- monoclinic NaCuH₂S₂ in #6: SCAN (remark: doubtful: it includes the strain energy of another functional's geometry) E_form -0.51 eV atom⁻¹
- rhombohedral ScNiCr₂O₆ in #146: hybrid DFT (HSE06) (remark: not the ground state) largest local magnetic moment (spin contribution) 2.796 μ_B
- tetragonal BaSr₂AlO₄F in #140, -0.8% biaxial strain in the (110) plane: hybrid DFT (HSE06) lattice constant a 6.894 Å, lattice parameter c 11.11 Å, theoretical density 5.317 g/cc, ⟨d_NN⟩ 2.130 Å, shortest F–neighbor distance in the first coordination shell 2.549 Å, maximum first-shell bond length around fluorine 3.131 Å
- tetragonal Hf₃V₂C₃N₂ in #139: DFT (PBEsol) density of states N(E) averaged over approximately E_F ± 0.2 eV 0.472 states/eV per atom
- triclinic V₂MoS₆ in #2: r²SCAN+rVV10 E_form -1.00 eV atom⁻¹
- orthorhombic Nb₁₁V in #65: DFT (r2SCAN) theoretical density 8.409 g/cc, ⟨d_NN⟩ 2.804 Å, lattice constant a 4.650 Å, cell length b 13.90 Å, lattice parameter c 6.556 Å, mean V-site bond distance (CN = 8) 2.812 Å
- monoclinic La₂CoAg in #11: MS-PBEl density of states N(E) averaged over approximately E_F ± 0.2 eV 0.713 states/eV per atom
- Ni3In2 in P-3m1: MACE-MPA-0 (machine-learned potential) E_form -0.01 eV atom⁻¹
- rhombohedral LuGaB₂O₆ in #148: DFT (PBEsol) Debye temperature from elastic wave velocities 569.5 K
- RbZnAs in P63/mmc: hybrid DFT (HSE06) average volume per atom 29.0 A^3/atom
- tetragonal NaAlSiSe₄ in #82, on the lattice of AgAlSiSe4: SCAN calculated electronic band gap 3.02 eV
- orthorhombic TaNb₅P₆ in #38, -2% biaxial strain in the (100) plane: SCAN density of states N(E) averaged over approximately E_F ± 0.4 eV 0.246 states/eV per atom
- tetragonal Rh₈Ge in #139, +3% biaxial strain in the (110) plane: CHGNet 0.3.0 (machine-learned potential) average volume per atom 14.4 A^3/atom
- orthorhombic IrOBr in #59: HSE06+D3(BJ) (remark: doubtful: it includes the strain energy of another functional's geometry) E_form -0.37 eV atom⁻¹
- tetragonal W₃Si₂ in #127, +2% biaxial strain in the (001) plane, other dimensions held: r²SCAN-L density of states N(E) averaged over approximately E_F ± 0.2 eV 0.539 states/eV per atom
- tetragonal Nb₅Au₃ in #123: PBEsol+SOC density of states N(E) averaged over approximately E_F ± 0.2 eV 0.725 states/eV per atom
- Pb2WTiO6 in C2/m: r²SCAN+rVV10 average volume per atom 12.5 A^3/atom
- hexagonal SnTe₂ (tin ditelluride) in #186, -1.5% uniaxial strain along [0001]: HSE06+D3(BJ) calculated electronic band gap 0.00 eV
- Fe2Co2Pd3 in R3m, +2.4% biaxial strain in the (0001) plane, other dimensions held: DFT (r2SCAN) magnetic moment per atom 1.56 Bohr magnetons per atom
- tetragonal Nb₅Ge₃, +1% biaxial strain in the (100) plane: PET-MAD-S 1.6 (machine-learned potential) E_strain 3.681 meV atom⁻¹, mean in-plane normal stress in the tension-positive convention 3.491 GPa
- Cd2PbSiSb4 in I-42m: PET-OMat-S (machine-learned potential) min. optical phonon freq. at Γ (imag. as negative) 28.10 cm-1
- trigonal CdHfN₂ in #156: B3PW91 calculated E_g^dir 2.557 eV
- rhombohedral NiO (nickel oxide) in #166, +0.75% uniaxial strain along [1-100]: DFT (PBEsol) largest local magnetic moment (spin contribution) 1.290 μ_B, E_strain 0.237 meV atom⁻¹, σ_uniaxial (tensile > 0) 1.281 GPa; vs measured: unstrained NiO (rhombohedral, R-3m): ordered moment 2 μB (for Ni, neutron diffraction)
- Re3FeCo4 in I4/mmm: DFT (PBEsol) magnetic moment per atom 0.00 Bohr magnetons per atom